{"formula": "Ge6SSeTe4", "sg": "P3m1", "case": "point defect Sn_Ge (site 3 of 6), doped with 16.7% tin", "xc": "r2SCAN+rVV10", "a-axis lattice constant [angstrom]": 4.108, "unit-cell edge length c [angstrom]": 21.36, "mean dopant-site bond length (CN = 3) [angstrom]": 2.956, "per-atom volume change ΔV/V0 [%]": 2.859}